Simulation summary

[HSE06, as a correction to r²SCAN+rVV10] SnGeO4 (Cmmm), (110) surface (remark: from the mean of two faces 0.4 eV apart; about 0.7 eV less on a face of like energy): HSE06-calculated ionization energy (IE) = 9.17 eV, electron affinity χ of the lowest-energy surface calculated with HSE06 = 6.16 eV
[PBEsol] (112̄2) C₂N₄Ti₉ surface (No. 165): surface energy γ = 2.64 J/m2